Computed values

Calculations on holes in CsSi(P2O7)F [P21] with HSE06 + spin-orbit coupling (remark: The holes are so heavy that they may hop rather than move in bands, which the calculation assumes) yield a Seebeck coefficient at 900 K and a carrier concentration of 1e+18 cm⁻³ of 804 μV/K, a Seebeck coefficient at 900 K and a carrier concentration of 1e+19 cm⁻³ of 606 μV/K, a Seebeck coefficient at 900 K and a carrier concentration of 1e+20 cm⁻³ of 407 μV/K and a Seebeck coefficient at 900 K and a carrier concentration of 1e+21 cm⁻³ of 203 μV/K.
Calculations on holes in the valence band of defect chalcopyrite zinc indium telluride with HSE06 + spin-orbit coupling yield a Seebeck coefficient at 900 K and a carrier concentration of 1e+18 cm⁻³ of 623 μV/K, a Seebeck coefficient at 900 K and a carrier concentration of 1e+19 cm⁻³ of 425 μV/K, a Seebeck coefficient at 900 K and a carrier concentration of 1e+20 cm⁻³ of 237 μV/K and a Seebeck coefficient at 900 K and a carrier concentration of 1e+21 cm⁻³ of 91 μV/K.
With HSE06 + spin-orbit coupling, we obtain for holes in ZrGeF6 [P2/c] a Seebeck coefficient at 900 K and a carrier concentration of 1e+18 cm⁻³ of 786 μV/K, a Seebeck coefficient at 900 K and a carrier concentration of 1e+19 cm⁻³ of 587 μV/K, a Seebeck coefficient at 900 K and a carrier concentration of 1e+20 cm⁻³ of 390 μV/K and a Seebeck coefficient at 900 K and a carrier concentration of 1e+21 cm⁻³ of 196 μV/K.
Calculations on conduction-band electrons in ordered HgTe₀.₇₅S₀.₂₅ [No. 115] with r2SCAN + spin-orbit coupling (remark: The undoped crystal's own electrons and holes change the coefficient by 10 μV/K or more up to 10¹⁸ per cm³ at 300 K, up to 10¹⁹ at 600 K and up to 10¹⁹ at 900 K, and the second set's often at heavier doping and lower temperature too. Those values hang on the gap, and on giving electrons and holes the same relaxation time. r2SCAN usually makes a gap too narrow. HSE06 gives these bands a gap of 0.02 eV) yield a Seebeck coefficient at 900 K and a carrier concentration of 1e+18 cm⁻³ of -61 μV/K, a Seebeck coefficient at 900 K and a carrier concentration of 1e+19 cm⁻³ of -80 μV/K and a Seebeck coefficient at 900 K and a carrier concentration of 1e+20 cm⁻³ of -84 μV/K.
With r2SCAN + spin-orbit coupling, we obtain for holes in the valence band of Sr₈PtSi₂O₁₄ [No. 5] (remark: The holes are so heavy that they may hop rather than move in bands, which the calculation assumes) a Seebeck coefficient at 900 K and a carrier concentration of 1e+18 cm⁻³ of 742 μV/K, a Seebeck coefficient at 900 K and a carrier concentration of 1e+19 cm⁻³ of 543 μV/K, a Seebeck coefficient at 900 K and a carrier concentration of 1e+20 cm⁻³ of 343 μV/K and a Seebeck coefficient at 900 K and a carrier concentration of 1e+21 cm⁻³ of 130 μV/K.
Calculations on conduction-band electrons in MoO₂Br₂ (molybdenum dibromide dioxide) [No. 9] with HSE06 + spin-orbit coupling yield a Seebeck coefficient at 900 K and a carrier concentration of 1e+18 cm⁻³ of -750 μV/K, a Seebeck coefficient at 900 K and a carrier concentration of 1e+19 cm⁻³ of -552 μV/K, a Seebeck coefficient at 900 K and a carrier concentration of 1e+20 cm⁻³ of -357 μV/K and a Seebeck coefficient at 900 K and a carrier concentration of 1e+21 cm⁻³ of -190 μV/K.
With r2SCAN + spin-orbit coupling, we obtain for holes in the valence band of columbite calcium metaniobate a Seebeck coefficient at 900 K and a carrier concentration of 1e+18 cm⁻³ of 869 μV/K, a Seebeck coefficient at 900 K and a carrier concentration of 1e+19 cm⁻³ of 670 μV/K, a Seebeck coefficient at 900 K and a carrier concentration of 1e+20 cm⁻³ of 472 μV/K and a Seebeck coefficient at 900 K and a carrier concentration of 1e+21 cm⁻³ of 277 μV/K.
Calculations on holes in the valence band of RhF₃ (rhodium trifluoride) [No. 167] with HSE06 + spin-orbit coupling yield a Seebeck coefficient at 900 K and a carrier concentration of 1e+18 cm⁻³ of 882 μV/K, a Seebeck coefficient at 900 K and a carrier concentration of 1e+19 cm⁻³ of 684 μV/K, a Seebeck coefficient at 900 K and a carrier concentration of 1e+20 cm⁻³ of 486 μV/K and a Seebeck coefficient at 900 K and a carrier concentration of 1e+21 cm⁻³ of 288 μV/K.